Compound; Symmetry; Case; Theory; Result
ordered PtSe0.5Te0.5; -; sheet, in the Pt2STe lattice; PBE+SOC; average DOS within approximately ±0.2 eV of the Fermi level 0.555 states/eV per atom
KTiHf2O6; Amm2; -; r2SCAN meta-GGA; ΔHf -3.21 eV per atom